First-principles data

Crystal	Symmetry	System	Method	Remark	Result
free pair of neutral sulfur and titanium atoms	-	lowest-energy electronic solution found, vs. two non-interacting atoms	scalar-relativistic ωB97M-V	not checked against measurements	interatomic potential energy U(r) at r = 0.15 Å 12028.3 eV; interatomic potential energy U(r) at r = 0.2 Å 6900.5 eV; interatomic potential energy U(r) at r = 0.25 Å 4418.0 eV; interatomic potential energy U(r) at r = 0.3 Å 2968.6 eV; interatomic potential energy U(r) at r = 0.35 Å 2024.1 eV; interatomic potential energy U(r) at r = 0.4 Å 1427.4 eV
non-crystalline InGaZnO4	-	O atom (neighbours Ga at 1.85 Å (which has 4 O), Ga at 1.92 Å (5 O), Zn at 1.93 Å (4 O)), melt-quench model no. 4, without defects, 1 eV smearing, energy calibration from the experimental ZnO peak position	LAK with a full core hole on r²SCAN geometries	such values missed their lab check; a learned potential made the glass	O K-edge absorption threshold (taken at a cross-section of 0.25 Mb) 532.55 eV; O K-edge XAS centroid (528–548 eV) 538.75 eV; photon energy of the 1st of 2 absorption maxima at the oxygen K edge 535.0 eV; photon energy of O K-edge absorption peak 2 of 2 540.9 eV
clean TiN(100) surface	-	reaction Ru(tmm)(CO)3 → Ru(tmm)(CO)2* + CO* (Ru(tmm)(CO)3 = tricarbonyl(trimethylenemethane)ruthenium) at a full inhibitor layer of HCOOH (bound by HCOOH → CHO2* + ½ H2; 5.6 per nm²), less one molecule per cell,, A = 1.78 nm², P = 10 Pa	transition-state theory on r²SCAN+rVV10	not checked against measurements; from a constrained structure, not a true saddle; its electronic state is in doubt; the top may be a constrained point on the way into the layer; with estimated vibrations	Arrhenius activation energy of the surface reaction starting from the adsorbed state at 250 °C 1.47 eV; log10 of the forward prefactor in s⁻¹ at 250 °C, with the adsorbed state as the initial state 13.1; log10 of the forward rate constant from the adsorbed state (s⁻¹) at 250 °C -1.1; log10 kr (reverse reaction, kr in s⁻¹) at 250 °C 7.2; log10 of the forward rate per site in s⁻¹ at 250 °C, ignoring the reverse reaction -6.2
the gas-phase dissociative ionization e⁻ + Mo(CO)2(N2) → Mo(CO)(N2)⁺ + CO + 2 e⁻	-	-	PBE0-D3(BJ)//ωB97X-D3(BJ)	not checked against measurements	thermodynamic threshold energy at 0 K 8.87 eV
α-cristobalite SiO2(101) with a single-silanol density of 4.9 nm⁻²	-	band of the Si-O stretch of OH bonded to Si (mixed with the motion of the slab's own bonds; the lower in wavenumber of 2 such; one mode per cell) at the reacting site after the step O-H* + SiMe2(NMe2)2 → O-SiMe2(NMe2)* + HNMe2, 1.6 nm² surface cell	PBEsol	such values missed their lab check in r2SCAN+rVV10; the product may have lower forms	harmonic frequency 891 1/cm
the gas-phase dissociative ionization e⁻ + Al(iBu)Cl2 → AlCl2⁺ + iBu + 2 e⁻	-	-	B2GP-PLYP-D3(BJ)//ωB97X-D3(BJ)	not checked against measurements	thermodynamic threshold energy at 0 K 11.18 eV
a-In-Zn-O (In:Zn = 1:5) containing an O_i defect	-	site relaxing to a peroxide at q = 0, d(O–Zn) = 2.05 Å and d(O–In) = 2.39 Å on the first O, d(O–Zn) = 2.03, 2.22 Å on the second	HSE06 (relaxed in HSE06)	a learned potential made the glass; not checked against measurements, and a related check on crystals missed; the RPA puts such levels lower in energy; one site in one model	Ec − ε(0/-2) 0.42 eV
amorphous In-Ga-Zn oxide (In:Ga:Zn = 1:3:6)	-	O atom (bonded to 1 In, 1 Ga and 2 Zn; 3.26 Å from the defect) at an O vacancy (charge 0; the missing O was bonded to 1 In, 1 Ga and 2 Zn; nearest metals Ga at 1.7 Å, Zn at 1.7 Å, Zn at 1.9 Å, In at 2.8 Å and Ga at 3.5 Å)	r2SCAN	such values missed their lab check; a learned potential made the glass	NQCC C_Q for ¹⁷O -2.29 MHz; EFG asymmetry parameter η 0.40
product complex of the vapor-phase ligand redistribution TaF5 + AlCl3 → TaClF4 + AlCl2F	-	spin multiplicity 1	ωB97X-D3(BJ)	-	Al-F internuclear distance for the bond formed in going from reactants to products 1.79 Å; bond order (Mayer) of the Al–F bond formed on going from reactants to products 0.66
NZr	No. 225	vacancy-mediated migration of silicon, on the N sublattice, in a pair with one N vacancy	PBEsol on r²SCAN geometries	not checked against measurements	solute–vacancy binding enthalpy at 0 K (positive when the pair is bound) 0.18 eV
amorphous Si3N4 with 4.3 NH2 and 4.3 NH per nm²	-	MoO2Cl2 adsorbed on a full inhibitor layer of methanesulfonic acid (bound by MeSO3H + NH2* → CH3SO3* + NH3; 3.4 per nm²), less one molecule per cell,, 1.16 nm² cell	transition-state theory on ωB97M-V//r²SCAN+rVV10	not checked against measurements; one patch of a glass that a learned potential made; the slab has a lower form; with estimated vibrations	activation energy of non-dissociative desorption at 400 °C (Arrhenius) 1.08 eV; log10 of the molecular desorption rate constant in s⁻¹ at 250 °C 7.8; log10 of the molecular desorption rate constant in s⁻¹ at 400 °C 10.1; log10 of the molecular desorption rate constant in s⁻¹ at 550 °C 11.6
reaction 3 Ir(acac)3(g) + 10 SiH3Cl(g) → Ir3Si5(s) + 9/2 CH3CHCH2(g) + 5 SiCl2(g) + 9 CH2CO(g) + 9/2 C2H4(g) + 9/2 CO2(g) + 15 H2(g)	-	acac: acetylacetonate	ωB97M-V with measured sublimation enthalpies and rev-vdW-DF2's formation energy of the solid	this method missed its lab check	reaction enthalpy ΔH at T = 298 K 14.89 eV
reaction Hf(NH2)(g) + e⁻ → Hf⁺(g) + NH2⁻(g) + e⁻	-	-	CCSD(T)//ωB97X-D3(BJ)	not checked against measurements; an atom's spin-orbit lowering may be too small	thermodynamic threshold energy at 0 K 10.16 eV
a vacancy of O at the 180° domain wall on (010) in polar orthorhombic (Pca21) Hf0.5Zr0.5O2	-	with the tetragonal pattern kept and the polar layers in register, cations ordered in planes that alternate along c, charge 0, defect at (0.25, 0.75, 0.25) of the non-polar parent's cell, 3-fold O site, one defect per 53 Å² of wall, wall moving with oxygen staying in its cation tetrahedron	HSE06 on r²SCAN+rVV10 geometries	not checked against measurements	easier-direction activation barrier for a domain-wall step across the defect 0.039 eV; migration barrier for the domain-wall step through the defect, harder direction 0.041 eV; overall migration barrier of the domain wall past the defect in the easier direction 0.224 eV; highest overall energy barrier for domain-wall motion past the defect in the harder direction 0.230 eV; domain-wall motion barrier without the defect, for the same wall area 0.145 eV
amorphous In-Ga-O with In:Ga = 1:5	-	Ga atom (bonded to 5 O at 1.91 to 1.98 Å), no defects, quench #2	r²SCAN with semicore states	such values missed their lab check; a learned potential made the glass	⁷¹Ga NMR quadrupolar coupling parameter C_Q 27.1 MHz
hydroxylated bixbyite In2O3(111) surface with 3.4 bridging OH/nm²	-	band of the Hf-O stretch of O bonded to Hf and three In (mixed with the skeletal bend at In bonded to six O; one mode per cell) at the reacting site after the step O-H* + HfCl4 → O-HfCl3* + HCl, 1.8 nm² surface cell	PBEsol	such values missed their lab check in r2SCAN+rVV10; the product may have lower forms	harmonic frequency 673 1/cm